Calculated properties

Task: estimate the DFT (PBEsol) result for CaSe3 (Pc) (on the lattice of BaSe3).
Answer: avg. NN distance rNN 2.576 Å and mean Ca-site bond distance (CN = 7) 3.271 Å

Task: estimate the HSE06+D3(BJ) result for trigonal SSe3TaW (No. 156).
Answer: theoretical band-gap energy 0.00 eV

Q: What does DFT (PBEsol) give for trigonal As2B3InN2 (No. 156)?
A: The lowest Γ-point phonon frequency excluding acoustic modes (imaginary reported as negative) is -93.77 cm-1.

Q: What does r²SCAN-L give for monoclinic Al2In2N3Sb (No. 6)?
A: The DOS near EF (about ±0.2 eV) is 0.136 states/eV per atom.

Task: estimate the DFT-LDA result for cubic AgNi7 (No. 225) (on the lattice of Pd7Ag) (remark: doubtful).
Answer: DOS near EF (about ±0.2 eV) 2.232 states/eV per atom

Task: estimate the HSE06 hybrid DFT result for tetragonal Fr2H3Rb (No. 139) (-3% biaxial strain in the (100) plane, other dimensions held).
Answer: theoretical band-gap energy 2.99 eV

Task: estimate the r2SCAN meta-GGA result for CdHg2ZnTe4 (Amm2).
Answer: atomic volume 33.6 Å³/atom

Task: estimate the DFT-LDA result for rhombohedral IrNaS2 (No. 166) (remark: without LO-TO splitting).
Answer: top zone-centre optical mode 354 cm-1

Q: What does DD-PBE0 give for In2AlGaTe6 (P1)?
A: The theoretical minimum vertical band gap is 1.320 eV.

Q: What does DFT-LDA give for monoclinic MnPd2 (No. 12) (remark: not the ground state)?
A: The DOS near EF (about ±0.2 eV) is 0.614 states/eV per atom, the electron spin polarization in an energy window around EF is 12.10 % and the largest atomic spin magnetic moment is 3.814 μ_B.
Experiment gives MnPd2 (orthorhombic, Pnma) an ordered moment of 4 μB (powder, for Mn, sample with 32 at% Mn, neutron diffraction).

Task: estimate the HSEsol result for NiAu2In (P4/mmm).
Answer: theoretical band-gap energy 0.00 eV

Task: estimate the vdW-DF3-opt2 result for triclinic AgF12Ta2 (No. 2).
Answer: ΔHf -2.86 eV/atom

Task: estimate the rev-vdW-DF2 result for tetragonal Pt4Ru2Sc5Zr (No. 139) (remark: doubtful: it includes the strain energy of another functional's geometry).
Answer: ΔHf -1.01 eV/atom

Task: estimate the MACE-MPA-0 (machine-learned potential) result for Bi2O2S (Fmmm).
Answer: maximum zone-centre vibrational frequency of the computational cell 493.9 cm-1

Task: estimate the N12 result for monoclinic OSZn2 (No. 6).
Answer: ΔHf -1.04 eV/atom

Task: estimate the AM05 result for orthorhombic NiPSc2 (No. 38).
Answer: ΔHf -1.04 eV/atom

Q: What does DFT-LDA give for cubic CdCuSi (No. 216)?
A: The atomic volume is 16.8 Å³/atom.

Task: estimate the HSE06 hybrid DFT result for tetragonal CrTa2V2W (No. 99) (remark: without LO-TO splitting).
Answer: top zone-centre optical mode 328 cm-1

Task: estimate the DSH result for monoclinic ordered Ca2PCl0.5Br0.5 (No. 10).
Answer: theoretical minimum vertical band gap 2.952 eV

Task: estimate the DFT (PBEsol) result for monoclinic La2MgO6Zr (No. 12).
Answer: Debye temperature (elastic) 473.4 K

Task: estimate the DFT (PBEsol) result for W4AlGe (I422) (on the lattice of Ta4AlGe).
Answer: lowest Γ-point phonon frequency excluding acoustic modes (imaginary reported as negative) 76.90 cm-1

Task: estimate the SevenNet-0 (machine-learned potential) result for rhombohedral Al3As6Ga4P (No. 160) (-1.5% uniaxial strain along [0001]).
Answer: atomic volume 23.0 Å³/atom

Task: estimate the r2SCAN meta-GGA result for Cs2Te5 (C2/m).
Answer: D_calc 4.904 g cm⁻³, avg. NN distance rNN 3.139 Å, lattice parameter a 12.30 Å, b 9.583 Å, c 5.852 Å and ∠(a, c) of the conventional cell 117.5 degrees

Task: estimate the r²SCAN+SOC result for cubic GeMo7 (No. 200).
Answer: theoretical band-gap energy 0.00 eV